Calculated properties

Formula  System  Method  Remark  Result
thermal ALD of Ru on Ru(0001) from Ru(EtCp)2, then (CH3)2NNH2  doses: 10 Pa for 2 s then 100 Pa for 10 s, with 5 s purges  a mean-field microkinetic model on rev-vdW-DF2 (worse than guessing on published processes)  this model missed its lab check; the model has no sink for the precursor's carbon, so any that stays limits growth; no growth of Ru, with solid C favoured; that may be false, as this functional puts deposition too far uphill  net Ru deposition per ALD cycle at 100 °C 0.00 atoms/nm²; net Ru deposition per ALD cycle at 200 °C 0.00 atoms/nm²; net Ru deposition per ALD cycle at 300 °C 0.00 atoms/nm²; net Ru deposition per ALD cycle at 400 °C 0.10 atoms/nm²
thermal ALD of RuSi on Ru/Si-terminated CsCl-type RuSi(110) from Ru(C6H6)(chd), then SiH4  doses: 10 Pa for 2 s then 100 Pa for 10 s, with 5 s purges, chd: 1,3-cyclohexadiene  a mean-field microkinetic model on r2SCAN+rVV10//rev-vdW-DF2 (worse than guessing on published processes)  this model missed its lab check; growth from the precursor alone may be false; the model has no sink for the precursor's carbon, so any that stays limits growth; no growth of RuSi, with solid SiC favoured; that may be false, as this functional puts deposition too far uphill  net Ru deposition per ALD cycle at 100 °C 0.00 atoms/nm²; net Si deposition per ALD cycle at 100 °C 0.00 atoms/nm²; net Ru deposition per ALD cycle at 200 °C 0.00 atoms/nm²; net Si deposition per ALD cycle at 200 °C 0.00 atoms/nm²; net Ru deposition per ALD cycle at 300 °C 0.00 atoms/nm²; net Si deposition per ALD cycle at 300 °C 0.00 atoms/nm²
thermal atomic layer deposition of RuAl from RuCl4 followed by Al(CH3)3 on the Al-terminated RuAl(100) surface  doses: 10 Pa for 2 s then 100 Pa for 10 s, with 5 s purges  a mean-field microkinetic model on optB88-vdW//rev-vdW-DF2 (worse than guessing on published processes)  this model missed its lab check; growth from the precursor alone may be false; saturation is unsure, as dense layers rebuild the surface; unlimited, CVD-like growth from an endless supply of gas, off the film's composition, with solid C favoured; the amount may depend on the film's assumed reach; the co-reactant alone keeps depositing its own metal  net Ru deposition per ALD cycle at 400 °C 8.1 atoms/nm²